Simulation summary

We ran DFT-PBEsol on NaLu2NbO6 [R3] (ordered R3 structure with 12% unlike-atom pairs) and found that its energy relative to the R3 ordering with 100% unlike pairs is 124.7 meV atom⁻¹.
When Al2PbZrO6 [R3] (ordered R3 structure with 50% unlike-atom pairs) is calculated with DFT-r2SCAN, the energy relative to the R3 ordering with 100% unlike pairs is 64.17 meV atom⁻¹.
We ran DFT-PBEsol on NaBi2TaO6 [R3] (R3 order with 46% unlike pairs) and found that its energy relative to the R3 ordering with 100% unlike pairs is 38.79 meV atom⁻¹.
We ran PET-OMat-S (machine-learned potential) on Mg2RuFeO6 [R3] (ordered R3 structure with 77% unlike-atom pairs) and found that its energy relative to the R3 ordering with 100% unlike pairs is -0.300 meV atom⁻¹.